gas-phase formation of Al(OOH)F2 and HF from AlF3 and H2O2 by protonolysis
functional: transition-state theory with Eckart tunneling on CCSD(T)//ωB97X-D3(BJ)
remark: the same calculation in ωB97M-V missed its lab check on rates; overstated, as the saddle lies below the reactants; the pair may be trapped as a complex
common logarithm of the high-pressure limiting rate coefficient in cm³ molecule⁻¹ s⁻¹ at 100 °C: -13.5
common logarithm of the high-pressure limiting rate coefficient in cm³ molecule⁻¹ s⁻¹ at 200 °C: -13.4
common logarithm of the high-pressure limiting rate coefficient in cm³ molecule⁻¹ s⁻¹ at 300 °C: -13.3
common logarithm of the high-pressure limiting rate coefficient in cm³ molecule⁻¹ s⁻¹ at 400 °C: -13.2

gas-phase reaction MoOCl4 + SiH3OH → Mo(OSiH3)(OH)Cl4, second reactant: a molecular model of a lone silanol, in its smallest model; surface modeled: silica
functional: transition-state theory with Eckart tunneling on r2SCAN-D4//ωB97X-D3(BJ) (ωB97X-V for some structures)
remark: not checked against measurements
common logarithm of the high-pressure limiting rate coefficient in cm³ molecule⁻¹ s⁻¹ at 100 °C: -24.6
common logarithm of the high-pressure limiting rate coefficient in cm³ molecule⁻¹ s⁻¹ at 200 °C: -22.6
common logarithm of the high-pressure limiting rate coefficient in cm³ molecule⁻¹ s⁻¹ at 300 °C: -21.1
common logarithm of the high-pressure limiting rate coefficient in cm³ molecule⁻¹ s⁻¹ at 400 °C: -20.1

the gas-phase ligand exchange MoO2Cl2 + SiH2I2 → MoO2ClI + SiH2ClI
functional: transition-state theory with Eckart tunneling on r2SCAN-D4//ωB97X-D3(BJ)
remark: not checked against measurements
common logarithm of the high-pressure limiting rate coefficient in cm³ molecule⁻¹ s⁻¹ at 100 °C: -28.8
common logarithm of the high-pressure limiting rate coefficient in cm³ molecule⁻¹ s⁻¹ at 200 °C: -25.9
common logarithm of the high-pressure limiting rate coefficient in cm³ molecule⁻¹ s⁻¹ at 300 °C: -24.1
common logarithm of the high-pressure limiting rate coefficient in cm³ molecule⁻¹ s⁻¹ at 400 °C: -22.7

Ru(CO)4 + SiH2Cl2 → Ru(SiH2Cl)Cl(CO)4 (gas phase, oxidative addition)
functional: transition-state theory with Eckart tunneling on CCSD(T)//ωB97X-D3(BJ)
remark: the same calculation in ωB97M-V missed its lab check on rates; overstated, as the saddle lies below the reactants; may be far slower at low pressure; its basis overbinds saddles with such heavy atoms, so the barrier is probably too low
common logarithm of the high-pressure limiting rate coefficient in cm³ molecule⁻¹ s⁻¹ at 100 °C: -15.6
common logarithm of the high-pressure limiting rate coefficient in cm³ molecule⁻¹ s⁻¹ at 200 °C: -15.6
common logarithm of the high-pressure limiting rate coefficient in cm³ molecule⁻¹ s⁻¹ at 300 °C: -15.5
common logarithm of the high-pressure limiting rate coefficient in cm³ molecule⁻¹ s⁻¹ at 400 °C: -15.4

gas-phase reaction RuCp2 + Si(OH)3(Si(OH)3) → Ru(Si(OH)3)Cp + Si(OH)3(cyclo[CHCHCHCHCH]), second reactant: a molecular model of an oxygen vacancy, which is an Si-Si bond; surface modeled: silica
functional: transition-state theory with Eckart tunneling on ωB97M-V//ωB97X-D3(BJ)
remark: not checked against measurements; in ωB97M-V at 300 °C it's limited by the products' separation, so only an upper bound; the new group bends back onto the metal, which a surface may not allow
common logarithm of the high-pressure limiting rate coefficient in cm³ molecule⁻¹ s⁻¹ at 100 °C: -45.9
common logarithm of the high-pressure limiting rate coefficient in cm³ molecule⁻¹ s⁻¹ at 200 °C: -37.7
common logarithm of the high-pressure limiting rate coefficient in cm³ molecule⁻¹ s⁻¹ at 300 °C: -32.4
common logarithm of the high-pressure limiting rate coefficient in cm³ molecule⁻¹ s⁻¹ at 400 °C: -28.9

gas-phase protolysis MoO2Br2 + HN(CH3)2 → MoO2(N(CH3)2)Br + HBr
functional: transition-state theory with Eckart tunneling on ωB97M-V//ωB97X-D3(BJ)
remark: this method missed its lab check on rates
common logarithm of the high-pressure limiting rate coefficient in cm³ molecule⁻¹ s⁻¹ at 100 °C: -20.0
common logarithm of the high-pressure limiting rate coefficient in cm³ molecule⁻¹ s⁻¹ at 200 °C: -18.9
common logarithm of the high-pressure limiting rate coefficient in cm³ molecule⁻¹ s⁻¹ at 300 °C: -18.1
common logarithm of the high-pressure limiting rate coefficient in cm³ molecule⁻¹ s⁻¹ at 400 °C: -17.5

gas-phase reaction Si(CH3)3(N(CH3)2) + Si(NH2)4 → Si(CH3)3(NH2) + Si(NH2)3(N(CH3)2), second reactant: a molecular model of an amino group; surface modeled: silicon nitride
functional: transition-state theory with Eckart tunneling on r2SCAN-D4//ωB97X-D3(BJ)
remark: not checked against measurements
common logarithm of the high-pressure limiting rate coefficient in cm³ molecule⁻¹ s⁻¹ at 100 °C: -33.2
common logarithm of the high-pressure limiting rate coefficient in cm³ molecule⁻¹ s⁻¹ at 200 °C: -29.9
common logarithm of the high-pressure limiting rate coefficient in cm³ molecule⁻¹ s⁻¹ at 300 °C: -27.7
common logarithm of the high-pressure limiting rate coefficient in cm³ molecule⁻¹ s⁻¹ at 400 °C: -26.1

gas-phase abstraction Ni(dmap)2 + OH → Ni(CH3N(CH3)CH2CH(CH2)O)(dmap) + H2O, dmap: 1-dimethylamino-2-propoxide
functional: transition-state theory with Eckart tunneling on ωB97M-V//ωB97X-D3(BJ)
remark: not checked against measurements; overstated, as the saddle lies below the reactants
common logarithm of the high-pressure limiting rate coefficient in cm³ molecule⁻¹ s⁻¹ at 100 °C: -11.3
common logarithm of the high-pressure limiting rate coefficient in cm³ molecule⁻¹ s⁻¹ at 200 °C: -11.7
common logarithm of the high-pressure limiting rate coefficient in cm³ molecule⁻¹ s⁻¹ at 300 °C: -11.9
common logarithm of the high-pressure limiting rate coefficient in cm³ molecule⁻¹ s⁻¹ at 400 °C: -12.1

gas-phase ligand exchange between WBr5 and Si2H6 to form WHBr4 and SiH3SiH2Br
functional: transition-state theory with Eckart tunneling on PW6B95-D3(BJ)//ωB97X-D3(BJ)
remark: not checked against measurements; strong spin-orbit coupling is left out
common logarithm of the high-pressure limiting rate coefficient in cm³ molecule⁻¹ s⁻¹ at 100 °C: -20.7
common logarithm of the high-pressure limiting rate coefficient in cm³ molecule⁻¹ s⁻¹ at 200 °C: -19.5
common logarithm of the high-pressure limiting rate coefficient in cm³ molecule⁻¹ s⁻¹ at 300 °C: -18.7
common logarithm of the high-pressure limiting rate coefficient in cm³ molecule⁻¹ s⁻¹ at 400 °C: -18.2

gas-phase ligand exchange between MoF6 and BCl3 to form MoClF5 and BCl2F
functional: transition-state theory with Eckart tunneling on r2SCAN-D4//ωB97X-D3(BJ)
remark: not checked against measurements
common logarithm of the high-pressure limiting rate coefficient in cm³ molecule⁻¹ s⁻¹ at 100 °C: -23.3
common logarithm of the high-pressure limiting rate coefficient in cm³ molecule⁻¹ s⁻¹ at 200 °C: -21.4
common logarithm of the high-pressure limiting rate coefficient in cm³ molecule⁻¹ s⁻¹ at 300 °C: -20.1
common logarithm of the high-pressure limiting rate coefficient in cm³ molecule⁻¹ s⁻¹ at 400 °C: -19.2

gas-phase silylation Cu(P(CH3)3)Cp + SiH4 → Cu(P(CH3)3)(SiH3) + CpH
functional: transition-state theory with Eckart tunneling on ωB97M-V//ωB97X-D3(BJ)
remark: not checked against measurements
common logarithm of the high-pressure limiting rate coefficient in cm³ molecule⁻¹ s⁻¹ at 100 °C: -30.8
common logarithm of the high-pressure limiting rate coefficient in cm³ molecule⁻¹ s⁻¹ at 200 °C: -27.2
common logarithm of the high-pressure limiting rate coefficient in cm³ molecule⁻¹ s⁻¹ at 300 °C: -24.8
common logarithm of the high-pressure limiting rate coefficient in cm³ molecule⁻¹ s⁻¹ at 400 °C: -23.0

gas-phase formation of SiHCl2NHC(CH3)3 and H2 from SiH2Cl2 and (CH3)3CNH2 by protonolysis
functional: transition-state theory with Eckart tunneling on CCSD(T)//ωB97X-D3(BJ)
remark: the same calculation in ωB97M-V missed its lab check on rates
common logarithm of the high-pressure limiting rate coefficient in cm³ molecule⁻¹ s⁻¹ at 100 °C: -34.2
common logarithm of the high-pressure limiting rate coefficient in cm³ molecule⁻¹ s⁻¹ at 200 °C: -30.4
common logarithm of the high-pressure limiting rate coefficient in cm³ molecule⁻¹ s⁻¹ at 300 °C: -27.8
common logarithm of the high-pressure limiting rate coefficient in cm³ molecule⁻¹ s⁻¹ at 400 °C: -25.9